Calculated properties

* CH3NCH2 adsorbed on Si-terminated Mo3Si(110) precovered with 14.8 Si per nm², 1.35 nm² cell: rev-vdW-DF2 (remark: this method missed its lab check on clean surfaces; the surface itself rearranges; the layer has a lower arrangement that the search missed) ΔE_ads (negative for stable adsorption) -1.90 eV, adsorption energy difference from the bare surface (positive if weaker) -0.22 eV
* HF adsorbed on Ru/Si-terminated CsCl-type RuSi(110) precovered with 12.3 F per nm², 0.97 nm² cell: rev-vdW-DF2 (remark: this method missed its lab check on clean surfaces; the surface itself rearranges; the layer rearranges into a lower form than its reference; the layer has a lower arrangement that the search missed; may include a further rebuilding of the surface) ΔE_ads (negative for stable adsorption) -0.24 eV, adsorption energy difference from the bare surface (positive if weaker) -0.06 eV
* pyridine adsorbed on bare β-Si3N4(10-10), coverage 0.76 per nm², intact: HSE06-D3//r2SCAN+rVV10 (remark: not checked against measurements; the gap nearly closes, so it's sensitive to the cell and method; a bond of the surface opens) binding energy to the surface (negative if bound) -2.82 eV
* hexafluoroacetylacetone (enol) adsorbed on aminated monoclinic HfO2(001), with 3.8 bridging NH2 and 3.8 bridging OH per nm², coverage 0.95 per nm², intact: HSE06-D3//r2SCAN+rVV10 (remark: not checked against measurements; the surface is metastable, as it has a lower form; at best metastable, as a reacted form is lower in r2SCAN+rVV10; a bond of the surface opens) binding energy to the surface (negative if bound) -1.18 eV
* IrCl(CO)3 adsorbed on Si-terminated IrSi(011) (axes b < a < c) precovered with 7.6 I per nm², 1.57 nm² cell: optB88-vdW//rev-vdW-DF2 (remark: the same calculation in rev-vdW-DF2 missed its lab check on clean surfaces) ΔE_ads (negative for stable adsorption) -0.75 eV
* GeH4 on hydroxylated wz-ZnO(10-10) (3.0 terminal OH, 3.0 bridging OH, 3.0 H2O per nm²), coverage 0.75 per nm², intact: ωB97M-V//r2SCAN+rVV10 (remark: not checked against measurements) binding energy to the surface (negative if bound) -0.32 eV
* TiCpCl3 adsorbed on Al-terminated γ-TiAl(110) precovered with 3.7 CH3CH(CH2)CH3 per nm², 1.37 nm² cell: optB88-vdW//rev-vdW-DF2 (remark: the same calculation in rev-vdW-DF2 missed its lab check on clean surfaces; the surface itself rearranges; may include a further rebuilding of the surface) ΔE_ads (negative for stable adsorption) -0.74 eV
* Si2Cl6 adsorbate on the Si termination of CoSi2(111) with an existing CO adlayer (3.6 CO nm⁻²), 1.12 nm² cell: RPBE//rev-vdW-DF2 (remark: the same calculation in rev-vdW-DF2 missed its lab check on clean surfaces) ΔE_ads (negative for stable adsorption) 0.38 eV, adsorption energy difference from the bare surface (positive if weaker) 0.01 eV
* CH3CH(CH3)OH on the Ru(0001) surface at a 2,4-dimethylpentadienyl precoverage of 1.3 nm⁻², 1.59 nm² cell, dmpd: 2,4-dimethylpentadienyl: optB88-vdW//rev-vdW-DF2 (remark: the same calculation in rev-vdW-DF2 missed its lab check on clean surfaces) ΔE_ads (negative for stable adsorption) -0.86 eV
* Rh(EtCp)(chd) adsorbed on Rh(211) precovered with 7.9 NH per nm², 1.78 nm² cell, chd: 1,3-cyclohexadiene: optB88-vdW//rev-vdW-DF2 (remark: the same calculation in rev-vdW-DF2 missed its lab check on clean surfaces) ΔE_ads (negative for stable adsorption) -1.19 eV
* CF4 adsorbed on bare hexagonal La2O3(0001), coverage 0.83 per nm², intact: r2SCAN+rVV10 (remark: not checked against measurements) binding energy to the surface (negative if bound) -0.29 eV
* H2* on Si-terminated RhSi(011) (MnP prototype, b < a < c) at a preadsorbed Si coverage of 12.6 nm⁻², 1.58 nm² cell: rev-vdW-DF2 (remark: this method missed its lab check on clean surfaces; the search may have missed a lower arrangement of the layer) ΔE_ads (negative for stable adsorption) -0.07 eV, adsorption energy difference from the bare surface (positive if weaker) -0.02 eV
* Cu(hfac)(cod) adsorbed on Al-terminated θ-CuAl2(001) precovered with 15.9 Al per nm², 1.83 nm² cell, cod: 1,5-cyclooctadiene, hfac: hexafluoroacetylacetonate: r2SCAN+rVV10//rev-vdW-DF2 (remark: the same calculation in rev-vdW-DF2 missed its lab check on clean surfaces; the surface itself rearranges) ΔE_ads (negative for stable adsorption) -3.08 eV
* atomic Cl on PtSi(011), Si termination, axis convention b < a < c, precovered by 15.8 Si per nm², 1.58 nm² cell: rev-vdW-DF2 (remark: this method missed its lab check on clean surfaces; the surface itself rearranges; the layer rearranges into a lower form than its reference; the search may have missed a lower arrangement of the layer) ΔE_ads (negative for stable adsorption) -3.83 eV, adsorption energy difference from the bare surface (positive if weaker) -0.01 eV
* WCl5/GaN(10-10) adsorption system with a bare substrate, coverage 1.01 per nm², intact: HSE06-D3//r2SCAN+rVV10 (remark: not checked against measurements; at best metastable, as a reacted form is lower in r2SCAN+rVV10) binding energy to the surface (negative if bound) -4.80 eV
* InMe3 adsorbed on Ge(100)-(2×1), with one SH and one H on each dimer, and every SH on the same side of the row, coverage 0.78 per nm², intact: rev-vdW-DF2//r2SCAN+rVV10 (remark: not checked against measurements; at best metastable, as a reacted form is lower in r2SCAN+rVV10) binding energy to the surface (negative if bound) -0.62 eV
* cyclo[CH2CH2CH2CH2CH2]* on Al-terminated Ni2Al3(10-11): RPBE//rev-vdW-DF2 (remark: the same calculation in rev-vdW-DF2 missed its lab check) ΔE_ads (negative for stable adsorption) 0.16 eV, formation energy ΔEf with respect to gaseous CH4 and H2 4.27 eV
* HNMe2 adsorbed on Si(111), with one F on each top Si atom, coverage 0.87 per nm², intact: ωB97M-V//r2SCAN+rVV10 (remark: not checked against measurements; an idealized termination) binding energy to the surface (negative if bound) -0.68 eV
* Al(CH3)2Cl adsorbed on Al/Ni-terminated NiAl(110) precovered with 22.4 Ni per nm², 0.94 nm² cell: RPBE//rev-vdW-DF2 (remark: the same calculation in rev-vdW-DF2 missed its lab check on clean surfaces; the surface itself rearranges; the program warned about an electronic state; the layer rearranges into a higher form than its reference, and a lower one may exist) ΔE_ads (negative for stable adsorption) -1.97 eV, adsorption energy difference from the bare surface (positive if weaker) -1.71 eV
* AlI3_ad on the CoAl(110) facet terminated by both Al and Co in the presence of 14.3 preadsorbed aluminum atoms per nm², 0.91 nm² cell: r2SCAN+rVV10//rev-vdW-DF2 (remark: the same calculation in rev-vdW-DF2 missed its lab check on clean surfaces; the slab's lower magnetic state isn't used) ΔE_ads (negative for stable adsorption) -2.74 eV
* PtF4_ads on platinum (111): rev-vdW-DF2 (remark: this method missed its lab check) ΔE_ads (negative for stable adsorption) -2.74 eV, formation energy, ΔE_form, using solid Pt, HF gas and H2 gas as references 3.05 eV
* CH2/α-cristobalite SiO2(101), surface groups: 2.4 OSiMe3 nm⁻² + 2.4 OH nm⁻², coverage 0.61 per nm², intact: ωB97M-V//r2SCAN+rVV10 (remark: not checked against measurements; distant slab atoms move, so it may depend on the cell's size; one of several forms of this termination; at best metastable, as a reacted form is lower in r2SCAN+rVV10) binding energy to the surface (negative if bound) -0.25 eV
* CH3Cl adsorbed on RuAl(110) exposing both Al and Ru atoms: r2SCAN+rVV10//rev-vdW-DF2 (remark: the same calculation in rev-vdW-DF2 missed its lab check; the slab's lower magnetic state isn't used) ΔE_ads (negative for stable adsorption) -0.79 eV, ΔEf (vs. CH4(g), HCl(g), H2(g)) 0.15 eV
* Ta(NtBu)(NEt2)3 adsorbed on 4H-SiC(0001), with one H on each top Si atom, coverage 0.64 per nm², intact: RPBE-D3//r2SCAN+rVV10 (remark: not checked against measurements) binding energy to the surface (negative if bound) -0.82 eV
* MoOF4 adsorbed on Mo(110) already carrying 10.7 CO adsorbates per square nanometre, 1.12 nm² cell: rev-vdW-DF2 (remark: this method missed its lab check on clean surfaces; a ligand has nearly left the adsorbed molecule) ΔE_ads (negative for stable adsorption) -0.92 eV
* Al(CH3)BrCl* on Al-terminated D0₂₃ (tI16) ZrAl3(110): optB88-vdW//rev-vdW-DF2 (remark: the same calculation in rev-vdW-DF2 missed its lab check) ΔE_ads (negative for stable adsorption) -1.97 eV, ΔEf (vs. Al(s), HBr(g), CH4(g), HCl(g), H2(g)) -3.74 eV
* SiH2I2 adsorbed on Ni/Si-terminated NiSi(111) precovered with 0.6 iPr-dad per nm², 1.54 nm² cell, iPr-dad: 1,4-diisopropyl-1,4-diazabutadiene: rev-vdW-DF2 (remark: this method missed its lab check on clean surfaces; an adsorbed state may be short-lived) ΔE_ads (negative for stable adsorption) -1.95 eV
* BF3 on hydroxylated β-Ga2O3(010) carrying 5.8 on-top and 5.8 bridging OH groups per square nanometre, coverage 0.73 per nm², intact: ωB97M-V//r2SCAN+rVV10 (remark: not checked against measurements; a bond of the surface opens) binding energy to the surface (negative if bound) -1.62 eV
* Al(C2H5)3 on Al/Sc-terminated Al3Sc(111) with 5.2 preadsorbed I atoms/nm², 1.16 nm² cell: r2SCAN+rVV10//rev-vdW-DF2 (remark: the same calculation in rev-vdW-DF2 missed its lab check on clean surfaces) ΔE_ads (negative for stable adsorption) -0.75 eV
* Si(OEt)4 adsorbed on bare GaAs(110), coverage 0.74 per nm², intact: r2SCAN+rVV10 (remark: this method missed its lab check) binding energy to the surface (negative if bound) -1.32 eV
* SiHCl3* on NbSi2(10-12) (Si-terminated) with 9.1 Cl per nm² pre-adsorbed, 1.53 nm² cell: r2SCAN+rVV10//rev-vdW-DF2 (remark: the same calculation in rev-vdW-DF2 missed its lab check on clean surfaces; the surface itself rearranges; the layer rearranges into a lower form than its reference; an adsorbed state may be short-lived; the layer has a lower arrangement that the search missed; the search may have missed a lower arrangement of the layer; may include a further rebuilding of the surface) ΔE_ads (negative for stable adsorption) -0.38 eV, adsorption energy difference from the bare surface (positive if weaker) 0.03 eV
* Cl* on Si-terminated NiSi2(111) pre-covered with 10.4 Si nm⁻², 1.15 nm² cell: RPBE//rev-vdW-DF2 (remark: the same calculation in rev-vdW-DF2 missed its lab check on clean surfaces) ΔE_ads (negative for stable adsorption) -3.40 eV, adsorption energy difference from the bare surface (positive if weaker) -0.19 eV